Simulation summary

CaY5As4 (P-3m1) by r²SCAN → volume 28 Å³ per atom
PdICl (#14) by r2SCAN+rVV10 → volume 27 Å³ per atom